| formula | space group | case | method | electron work function [eV] |
|---|---|---|---|---|
| Zr2Co2Cu | P4/mbm | (101) facet, d_slab = 12.2 Å | HSE06 | 3.45 |